1. Sc6Sb5Te [C2/m]: DFT-PBEsol lowest optical phonon frequency at Γ (imaginary shown as negative) 66.23 cm⁻¹
2. CoNiCuAl2 [P3m1], neutral Cu vacancy, 30-atom cell: DFT (LDA) density of electronic states g(E) within roughly 0.4 eV on either side of the Fermi level 0.613 states/eV per atom
3. scheelite-type YVO4 [I41/a], (101) surface, 9.1 Å film: DFT-HSE06 electron affinity (EA) 2.24 eV
4. Bi2SnLa [C2/m]: DFT-r2SCAN computed VBM–CBM gap 0.00 eV